First-principles data

With r2SCAN+U, we obtain for tetragonal lanthanum iron oxide (LaFeO4) (#141) a mean electron effective mass of 2.30 m_e.

Calculations on trigonal rubidium silver chromium chloride (Rb2AgCrCl6) (#164) with r2SCAN+U+rVV10 yield a mean electron effective mass of 3.60 m_e.

Calculations on triclinic CuFeP2O7 (#1) with r2SCAN+U yield a mean electron effective mass of 6.70 m_e.

Calculations on monoclinic TlGeF3 (#11) with r2SCAN+rVV10 yield a mean electron effective mass of 0.96 m_e.

Calculations on rhombohedral BaSeF6 (#166) with DFT-r2SCAN yield a mean electron effective mass of 1.80 m_e.

With r2SCAN+rVV10, we obtain for hexagonal TbBr3 (terbium tribromide) (#194) a mean electron effective mass of 0.76 m_e.

Calculations on tetragonal potassium vanadium chloride (KVCl4) (#82) with r2SCAN+U+rVV10 yield a mean electron effective mass of 8.40 m_e.

With r2SCAN+rVV10, we obtain for trigonal actinium palladium bromide (AcPdBr) (#164) a mean electron effective mass of 2.90 m_e.

With r2SCAN+rVV10, we obtain for orthorhombic BaSrOSe (#29) a mean electron effective mass of 0.40 m_e.

Calculations on monoclinic Ag2NbO2(PO4) (#12) with DFT-r2SCAN yield a mean electron effective mass of 0.71 m_e.

Calculations on trigonal chromium neptunium molybdenum oxide (CrNpMoO6) (#163) with r2SCAN+U yield a mean electron effective mass of 8.30 m_e.

With r2SCAN+rVV10, we obtain for C3H11ClNOP (P-1) a mean electron effective mass of 0.69 m_e.

With r2SCAN+rVV10, we obtain for monoclinic C6H11Cl3O2 (#4) a mean electron effective mass of 13.00 m_e.

With r2SCAN+rVV10, we obtain for orthorhombic TaOF3 (tantalum oxide trifluoride) (#63) a mean electron effective mass of 0.65 m_e.

With r2SCAN+rVV10, we obtain for CsCuNpS3 (Cmcm) a mean electron effective mass of 3.50 m_e.

With DFT-r2SCAN, we obtain for α-calcium tetrahydroborate (#70) a mean electron effective mass of 0.67 m_e.

Calculations on orthorhombic NaH2I (#59) with r2SCAN+rVV10 yield a mean electron effective mass of 0.39 m_e.

With r2SCAN+rVV10, we obtain for Ca2AgScTe4 (P2/m) a mean electron effective mass of 0.51 m_e.

Calculations on LiDyTe2 (P-3m1) with r2SCAN+rVV10 yield a mean electron effective mass of 0.49 m_e.

Calculations on tetragonal Rb5PtO2Se (#123) with r2SCAN+rVV10 yield a mean electron effective mass of 40.00 m_e.

Calculations on BaGaAsO (P63mc) with DFT-r2SCAN yield a mean electron effective mass of 0.12 m_e.

With r2SCAN+rVV10, we obtain for orthorhombic CrSeI (#63) a mean electron effective mass of 0.72 m_e.

Calculations on monoclinic aluminum titanium oxide (Al4TiO8) (#12) with DFT-r2SCAN yield a mean electron effective mass of 2.30 m_e.

With r2SCAN+rVV10, we obtain for rhombohedral thallium lead bromide (Tl6PbBr8) (#148) a mean electron effective mass of 0.89 m_e.

Calculations on skutterudite iridium triphosphide with DFT-r2SCAN yield a mean electron effective mass of 0.89 m_e.

Calculations on monoclinic potassium zinc chloride (KZn2Cl5) (#11) with r2SCAN+rVV10 yield a mean electron effective mass of 0.46 m_e.

With r2SCAN+U, we obtain for Ni2Te3O8 (C2/c) a mean electron effective mass of 2.50 m_e.

Calculations on Ba7SiO4(BO3)3Br (P63mc) with DFT-r2SCAN yield a mean electron effective mass of 1.80 m_e.

With DFT-r2SCAN, we obtain for orthorhombic lutetium yttrium sulfide (LuYS3) (#63) a mean electron effective mass of 0.56 m_e.

Calculations on K2Zn2(SO4)3 (P213) with DFT-r2SCAN yield a mean electron effective mass of 0.51 m_e.

Calculations on monoclinic CH3O3 (#14) with r2SCAN+rVV10 yield a mean electron effective mass of 4.60 m_e.

Calculations on monoclinic sodium protactinium uranium nitride (Na3PaU2N6) (#12) with DFT-r2SCAN yield a mean electron effective mass of 6.40 m_e.